DFT results

AgO2Sc (space group #194) / a thermal average over PBEsol's bands (fitted to HSE06's) / holes' conductivity mass on HSE06's bands: 2.201 mₑ
AgMg2InS4 (space group Cm) / a thermal average over PBEsol's bands (fitted to HSE06's, with spin-orbit coupling) (remark: not converged) / holes' conductivity mass on HSE06's bands: 1.206 mₑ
AgAlMg2Te4 (space group #121) / a thermal average over PBEsol's bands (fitted to HSE06's, with spin-orbit coupling) / holes' conductivity mass on HSE06's bands: 0.776 mₑ
SbSe2 (space group #12) / a thermal average over PBEsol's bands (fitted to HSE06's, with spin-orbit coupling) / holes' conductivity mass on HSE06's bands: 0.297 mₑ
Al4C2SSe (space group #82) / a thermal average over PBEsol's bands (fitted to HSE06's, with spin-orbit coupling) / holes' conductivity mass on HSE06's bands: 0.909 mₑ
S2Sn (space group #137) / a thermal average over PBEsol's bands (fitted to HSE06's) / holes' conductivity mass on HSE06's bands: 1.513 mₑ
Ag3As2Rb3 (space group #166) / a thermal average over PBEsol's bands (fitted to HSE06's, with spin-orbit coupling) / holes' conductivity mass on HSE06's bands: 1.173 mₑ
AgCd2InS4 (space group #121) / a thermal average over PBEsol's bands (fitted to HSE06's, with spin-orbit coupling) / holes' conductivity mass on HSE06's bands: 0.969 mₑ
zinc-blende BeS (space group F-43m) / a thermal average over PBEsol's bands (fitted to HSE06's, with spin-orbit coupling) / holes' conductivity mass on HSE06's bands: 0.771 mₑ
cotunnite-type BaBrCl / a thermal average over PBEsol's bands (fitted to HSE06's, with spin-orbit coupling) / holes' conductivity mass on HSE06's bands: 1.719 mₑ
GeMgO3 ilmenite / a thermal average over PBEsol's bands (fitted to HSE06's) / holes' conductivity mass on HSE06's bands: 2.828 mₑ
AgAlCd2Se4 (space group #121) / a thermal average over PBEsol's bands (fitted to HSE06's, with spin-orbit coupling) / holes' conductivity mass on HSE06's bands: 0.937 mₑ
ReO3-type CaF6Zr / a thermal average over PBEsol's bands (fitted to HSE06's, with spin-orbit coupling) / holes' conductivity mass on HSE06's bands: 5.751 mₑ
MgP2Sn (space group #122) / a thermal average over PBEsol's bands (fitted to HSE06's, with spin-orbit coupling) / holes' conductivity mass on HSE06's bands: 0.660 mₑ
ZnSc2S4 (space group Fd-3m) / a thermal average over PBEsol's bands (fitted to HSE06's, with spin-orbit coupling) / holes' conductivity mass on HSE06's bands: 0.861 mₑ
BeCsDyTe3 (space group #63) / a thermal average over PBEsol's bands (fitted to HSE06's) (remark: not converged) / holes' conductivity mass on HSE06's bands: 0.438 mₑ